Calculated properties

trigonal ZrMo₃S₇Te (P3m1, no. 156), neutral S vacancy (site 6 of 7), 36-atom cell by r²SCAN+D3(BJ) -> density of states within about 0.4 eV of the Fermi level 0.259 states/eV per atom